Calculations on Pb on Mg's site in MgO in Fm-3m (in its lowest form at each charge) with DD-r²SCAN (remark: not checked against measurements) yield a relaxation volume (charge +1, Fermi level at the valence band top) of 15.2 Å³ and a relaxation volume (charge +1, Fermi level at the conduction band bottom) of 25.6 Å³. Calculations on interstitial Ru in monoclinic hafnium(IV) oxide in #14 (lowest-energy structure on the migration pathway) with hybrid DFT (HSE06) (remark: not checked against measurements) yield a relaxation volume (charge +1, Fermi level at the valence band top) of 8.8 Å³ and a relaxation volume (charge +1, Fermi level at the conduction band bottom) of 8.9 Å³. With DFT (r2SCAN), we obtain for H trapped at a vacancy of Ti in TiAlN2 in I41/amd (H next to 1 N, one Al atom moved from its own site to a site of Ti) (remark: rough, from a coarse k-mesh) a relaxation volume of -2.6 Å³. Calculations on interstitial H next to interstitial H in beta-Ga2O3 in C2/m (in its lowest form at each charge) with hybrid DFT (HSE06) (remark: the pair may not be bound; not checked against measurements) yield a relaxation volume (charge +2, Fermi level at the valence band top) of 6.3 Å³, a relaxation volume (charge +2, Fermi level at the conduction band bottom) of 21.1 Å³, a slope of the formation energy with tensile biaxial strain in the (001) plane (charge +2, Fermi level at the valence band top) of -83 meV/% and a slope of the formation energy with tensile strain under uniaxial stress along [100] (charge +2, Fermi level at the valence band top) of -37 meV/%.